Simulation summary

monoclinic lanthanum yttrium scandium oxide La3Y2ScO6 (C2/m, monoclinic) / AM05 (remark: doubtful: it includes the strain energy of another functional's geometry) / E_mix (ref. LaYO2 and LaScO2, both R-3m) 5.039 meV/atom